r2SCAN run on SrMnPdAs2 (space group I-4m2) finished: volume = 21 Å³ per atom
r2SCAN run on cubic Cu3B7O13Br boracite finished: shortest B–O bond length = 1.43 Å, shortest Cu–O bond length = 2.00 Å, shortest Cu–Br bond length = 2.99 Å